{"compound": "Y3Pd12Ag", "space_group": "P4/mmm", "system": "neutral Pd vacancy (site 1 of 5), 32-atom cell", "method": "HSEsol", "near-Fermi-level density of states (DOS, window half-width ≈ 0.4 eV) [states/eV per atom]": 0.408}
{"compound": "LaRhPdIn2", "space_group": "P4/nmm", "system": "(100) surface, 4.5 Å film", "method": "DFT-r2SCAN", "near-Fermi-level density of states (DOS, window half-width ≈ 0.2 eV) [states/eV per atom]": 0.547}
{"compound": "Pt3ZnPbSb", "space_group": "Amm2", "method": "DFT-HSE06", "volume per atom [Å^3/atom]": 19.7}
{"compound": "Ti2TaNi2Al5", "space_group": "P4/mbm", "system": "(100)-oriented surface, 17.2 Å film", "method": "DFT-r2SCAN", "near-Fermi-level density of states (DOS, window half-width ≈ 0.2 eV) [states/eV per atom]": 0.561}
{"compound": "MgLa2O4", "space_group": "Cmce", "method": "DFT-r2SCAN", "theoretical max. energy gap near EF [eV]": 3.632, "theoretical highest occupied to lowest unoccupied eigenvalue gap [eV]": 3.632}
{"compound": "Ca2Pd6Sb", "space_group": "C2/m", "system": "substitutional lithium impurity at the palladium site (10-fold site), 1 in 24", "method": "DFT-HSE06", "near-Fermi-level density of states (DOS, window half-width ≈ 0.4 eV) [states/eV per atom]": 0.370}
{"compound": "Cu3SbTe4", "space_group": "I-42m", "system": "substitutional zinc impurity at the copper site (site 2 of 2), 1 in 12", "method": "r²SCAN+SOC", "remark": "doubtful: it includes the strain energy of another functional's geometry", "ΔE_sub [eV]": -0.48}
{"compound": "Ta4V3Rh", "space_group": "P4/mmm", "system": "substitutional molybdenum impurity at the tantalum site, 1 in 16", "method": "DFT-HSE06", "remark": "doubtful: it includes the strain energy of another functional's geometry", "ΔE_sub [eV]": 0.07}